Calculated properties

HSE06 hybrid DFT run on ScInAl6N8 [C2/m] finished: calculated width of the largest electronic gap close to E_F = 3.211 eV, calculated highest occupied to lowest unoccupied eigenvalue gap = 3.211 eV
r2SCAN meta-GGA run on orthorhombic Y3Ru2Al9 [Immm, #71], neutral vacant yttrium site (17-fold site), 42-atom cell, from the pure elements finished: formation energy E_f = 4.4 eV